MgAgAs-type ScAuSn was studied in HSE06 hybrid DFT, where its calculated bandgap energy equals 0.31 eV.
Within DSH, Ba₂AlNbO₆ (Fm3̄m) is found to have a calculated bandgap energy of 5.44 eV.
Within DFT-LDA, CoCrN₂ (P6₃mc) (on the lattice of CoMoN2) is found to have a calculated bandgap energy of 0.00 eV.
Y₂AsPSe₈ (C2) was studied in PBE0, where its calculated bandgap energy equals 1.89 eV.